First-principles data

W (space group Im-3m), Ar–vacancy complex, vacancies in equilibrium, under 1 bar of Ar, if no compound forms by DFT (r2SCAN) (remark: not checked against measurements) -> common logarithm of the equilibrium Ar-to-host atom ratio in solid solution at 100 °C -142.1, common logarithm of the equilibrium Ar-to-host atom ratio in solid solution at 400 °C -81.5, common logarithm of the equilibrium Ar-to-host atom ratio in solid solution at 800 °C -53.4